formula & system & method & remark & Fermi energy, from the orthorhombic HfO$_2$ VBM, at which charge states +3 and +2 are equally stable [eV] \\
\hline
V_O + H near the interface of o-HfO$_2$(100) on amorphous SiO$_2$ & d = 0.7 Å from interface 1, in the o-HfO$_2$ region & r2SCAN & one site in one model; one charge is only metastable; the passivant doesn't stay bonded at the defect; the defect moves or rebonds away from this site; its depth differs with its charge; the same calculation in HSE06 missed its lab check & 4.90 \\